{"formula": "monoclinic AgInSeSO8", "sg": "Cm", "xc": "MS2", "remark": "doubtful: it includes the strain energy of another functional's geometry", "AgInSe2O8–AgInS2O8 mixing energy (C2/m endmembers as reference) [meV/atom]": 3.995}